Computed values

Calculations on the aqueous cleavage of the Si-N bond of Si(NHSiH3)2F-NHSiH3 (a cluster model of silicon nitride) by HF with acetic acid (3 further explicit waters, etchant at 1 mol/L, its parts already together, associative path) with ωB97M-V/C-PCM//B3LYP-D4 (remark: this method missed its lab check) yield a G(product complex) − G(separated reactants) at 25 °C of -30.9 kJ/mol.
Calculations on SiH3SiH2 on the Co/Si-terminated (110) surface of CoSi2 with r2SCAN+rVV10//rev-vdW-DF2 (remark: the same calculation in rev-vdW-DF2 missed its lab check; a bond is so stretched that an adsorbate may be little more than its pieces) yield a formation energy with SiH4(g) and H2(g) as reference states of -2.04 eV.
Calculations on the band of the Si-P stretch of PH2 bonded to Si (mixed with the motion of the slab's own bonds; one mode per cell) at the reacting site after the step PH3(g) → PH2* + H* (at the two atoms of one dimer (bare Si and bare Si)) on clean Si(001)-2×1 (2.4 nm² cell) with rev-vdW-DF2 (remark: the product may have lower forms) yield a harmonic frequency of 447 cm-1.
Calculations on Pd_i in GaN with HSE06 (remark: a lower state may be missing; this method missed its lab check on levels) yield a zero-phonon line for electron capture in charge state +1 of 2.12 eV, a relaxation energy E_rel (electron capture, initial charge +1) of 0.78 eV, an average phonon energy ⟨ħω⟩ for electron trapping at a defect of charge +1 of 62 meV, a lower bound to the Huang-Rhys S factor for electron capture at a centre in charge state +1 of 12.5, a classical ΔEb for nonradiative electron capture at charge +1 of 0.58 eV and an Eem (radiative e⁻ capture, initial charge +1) of 1.34 eV.
With r2SCAN+rVV10, we obtain for an M-phase (P21/c) Hf0.5Zr0.5O2 (011) film with 8 layers of metal ions and vacuum on both sides (alternating planes of hafnium and zirconium, subjected to a biaxial strain of -3%, pristine surfaces) (remark: not checked against measurements) a ⟨d_bond⟩ in cation layer 1 from the higher-E_vac face of 2.060 angstrom, a ⟨d_bond⟩ in cation layer 2 from the higher-E_vac face of 2.103 angstrom, a ⟨d_bond⟩ in cation layer 3 from the higher-E_vac face of 2.122 angstrom, a ⟨d_bond⟩ in cation layer 4 from the higher-E_vac face of 2.118 angstrom, a ⟨d_bond⟩ in cation layer 5 from the higher-E_vac face of 2.118 angstrom and a ⟨d_bond⟩ in cation layer 6 from the higher-E_vac face of 2.122 angstrom.
With ωB97M-V//ωB97X-D3(BJ), we obtain for the gas-phase electron-impact dissociative ionization Ta(SiCl3)Cl4 + e⁻ → Ta(SiCl3)Cl3⁺ (rearranged) + Cl + 2e⁻ (remark: not checked against measurements) a minimum energy thermochemically required for the reaction at 0 K of 11.03 eV.
With r2SCAN+rVV10, we obtain for Lu,Nb-codoped polar orthorhombic HfO2 (Pca2₁) with 12.5% Lu and 12.5% Nb on the cation sites (no applied stress, one quasirandom Hf24Lu4Nb4O64 supercell, single-domain homogeneous reversal by way of the T phase (P4_2/nmc)) (remark: not checked against measurements) an energy barrier to polarisation reversal, ΔEb of 61.0 meV per formula unit, an E_reversed − E_initial (dopants fixed in place) of -2.0 meV per formula unit and a Ps along c (ΔP/2) of 54.6 μC/cm².
Calculations on Mo migration by the interstitial mechanism in TiAlN2 [I41/amd] (an ordered alloy) with r2SCAN (remark: not checked against measurements; a lower path may be missing) yield a migration energy for three-dimensional diffusion of 2.00 eV and a solution energy at the highest saddle point, relative to bulk Mo of 11.94 eV.
With r2SCAN, we obtain for Ni_Si–V_Si defect complex in cubic NiSi2 [Fm-3m, cubic] (remark: this method missed its lab check on diffusion in compounds; which defect holds an off-stoichiometry is unsure) an effective formation energy at 300 °C and exact stoichiometry of 2.11 eV.
Calculations on gaseous C4H2F5 (SMILES FC1[CH]C(F)(F)C1(F)F) with ωB97M-V//ωB97X-D3(BJ) (remark: not checked against measurements) yield an adiabatic EA of 2.69 eV.
Calculations on the reaction H* + H* → H2(g) (recombinative desorption) at the two atoms of the upper terrace's last dimer (Ge-H and Ge-H) on rebonded SB-stepped Si(001)-2×1 surface (otherwise bare) (4.73 nm² slab cell) with HSE06-D3(BJ)//r2SCAN+rVV10 (remark: r2SCAN+rVV10 missed its lab check on barriers; a structure isn't fully relaxed; the steps were kept buckled, though a level form with spins is lower in some methods) yield a reverse barrier from the adsorbed products of 0.78 eV.
Calculations on the CsCl-type NiAl(110) / Ta-terminated rock-salt TaN(111) (3 atomic planes) / CsCl-type NiAl(110) junction (written from the bottom layer up, lattice-matched with 8:11:8 surface cells, strains up to 2.4%, close-packed rows misoriented by 8° at the lower interface and 8° at the upper) with PBEsol (remark: the same calculation in r2SCAN missed its lab check; an idealized interface) yield an interfacial work of adhesion, TaN to upper NiAl of 4.14 J m⁻².
Calculations on the gas-phase reaction Al(iPr-amd)(CH3)2 → Al(iPr-amd) + C2H6 (iPr-amd: N,N'-diisopropylacetamidinate) with CCSD(T)//PBE0-D3(BJ) (remark: not checked against measurements) yield a ΔH_rxn at 298 K of 185.8 kJ/mol.
With r2SCAN+rVV10, we obtain for polar orthorhombic (Pca21) ZrO2 with Sr on 3.12% of the cation sites and compensating vacancies on 1.56% of the O sites ((001) film at -1% biaxial strain, one quasi-random Zr31SrO63 cell, uniform polarization reversal through the tetragonal structure) a volume per cation site at the transition state of 33.74 Å^3 and a calculated E_gap (at the transition state) of 4.18 eV.
With PBE0-D3(BJ)//ωB97X-D3(BJ), we obtain for gaseous TaCl5(PMe3) (name: pentachloro(trimethylphosphine)tantalum) (remark: not checked against measurements) a vertical ionization energy of 9.40 eV, an adiabatic ionisation energy of 8.67 eV, an EA_vert of 1.83 eV, an adiabatic EA of 2.13 eV and an E(neutral) − E(anion) at the anion's equilibrium geometry of 2.44 eV.
With LC-ωPBE-D3(BJ)/SMD//B3LYP-D4, we obtain for Ge–H oxidation in Ge(GeH3)2(SiH3)–H (SiGe model cluster) by HO2⁻(aq) (etchant conc. 1 M, single-step oxidation, 3 added explicit H₂O) (remark: this method missed its lab check; B3LYP-D4 and ωB97M-V disagree, so the saddle may be misplaced; ωB97M-V's barriers for Ge and SiGe are far above those from measured etch rates) a Δ‡G at 25 °C (greatest increase from the reactants or any preceding local minimum) of 149.9 kJ/mol and a log₁₀(k_TST/s⁻¹) per bond (25 °C, [etchant] = 1 M) of -13.5.